DFT results

optB86b-vdW predicts that TmO(OH) (No. 31) has an energy of formation of -2.81 eV/atom.
r2SCAN+rVV10 gives ZrIBr (No. 62) a volume of 28.9 Å³/atom.